Computed values

| crystal | space group | system | functional | strain component in the direction normal to (0001) [%] |
|---|---|---|---|---|
| Al2NP | P3m1 | under biaxial strain of +2.4% in the (0001) plane | PBEsol | -1.229 |